Computed values

Formula; System; Theory; Remark; C 1s BE shift referenced to C attached to 3 H and one C in TEMAHf vapor [eV]
bare α-Al2O3(0001); "C atom (in C9H24HfN3; bonded to 3 H and C; 3.2 Å above the adsorbate-free surface's top heavy atom; one of 2 alike) of the adsorbed product of the step Hf(NEtMe)4 → Hf(NEtMe)3* + NEtMe*, coverage 0.73 per nm²"; HSE06 ΔSCF on r2SCAN+rVV10 geometries; "not checked against measurements; the product may have lower forms"; -0.37